face-centered cubic gold (100) on top of monoclinic tantalum diantimonide (20-1), coincidence cell 2 was studied in r2SCAN+rVV10, where its interfacial work of separation equals 1.89 J/m², its shortest interatomic distance across the interface equals 2.59 angstrom and its work function of Au minus that of TaSb2 equals 0.232 eV.
Within r2SCAN+rVV10 with HSE06 band edges, P6/mmm TaB2(0001) on F-43m InP(111)B, fit 2 (remark: this method failed a lab check: a barrier's change between two metals on one substrate) is found to have an electron barrier height of 0.100 eV and a hole barrier height of 1.28 eV.
tetragonal tin (110) on top of tetragonal Ba2Nb5O9 (001) was studied in r2SCAN+rVV10, where its interfacial work of separation equals 0.992 J/m², its shortest interatomic distance across the interface equals 3.38 angstrom and its work function of Sn minus that of Ba2Nb5O9 equals 2.44 eV.
Within r2SCAN+rVV10 with HSE06 band edges, a tetragonal germanium dioxide (110)/B1 magnesium oxide (100) heterostructure, coincidence cell 2 is found to have a VBM of GeO2 relative to MgO of -2.69 eV and a CBM of GeO2 relative to MgO of -5.63 eV.
Pm-3m ScPt3(110) on Pbam PbZrO3(001) was studied in r2SCAN+rVV10, where its shortest interatomic distance across the interface equals 2.12 angstrom and its potential step due to the interface dipole equals 1.10 eV.
a tetragonal Ga2AsP (100) [zincblende (110)]/orthorhombic AlGaN2 (100) [wurtzite (11-20)] heterostructure was studied in r2SCAN+rVV10 with HSE06 band edges, where its VBM of Ga2AsP relative to AlGaN2 equals 1.89 eV and its CBM of Ga2AsP relative to AlGaN2 equals -0.738 eV.
Within r2SCAN+rVV10 with HSE06 band edges, a tetragonal HgCdTe2 (100) [zincblende (110)]/t-ZrO2 (101) heterostructure, coincidence cell 3 is found to have a VBM of HgCdTe2 relative to ZrO2 of 3.24 eV and a CBM of HgCdTe2 relative to ZrO2 of -2.02 eV.
Within r2SCAN+rVV10, cubic praseodymium dihydride (111) on top of tetragonal InGaAs2 (112) [zincblende (110)] (remark: this method failed a lab check: work of separation) is found to have an interfacial work of separation of 1.36 J/m².
hexagonal Mn3Ge (10-10) (P6_3/mmc, #194) was studied in r2SCAN, where its surface energy σ equals 1.14 J/m².
Within r2SCAN+rVV10, cubic LaNi2 (111) on top of rhombohedral Pt3Te4 (0001) is found to have an interfacial work of separation of 1.85 J/m², a shortest interatomic distance across the interface of 2.49 angstrom and a work function of LaNi2 minus that of Pt3Te4 of -1.74 eV.
Within r2SCAN+rVV10 with HSE06 band edges, an orthorhombic copper zinc silicon sulfide (010)/trigonal platinum disulfide (0001) heterostructure is found to have a VBM of Cu2ZnSiS4 relative to PtS2 of 0.156 eV and a CBM of Cu2ZnSiS4 relative to PtS2 of 1.66 eV.
Within r2SCAN, LiNb2O5 (Cmcm, #63) is found to have a V/N of 12.5 Å3/atom.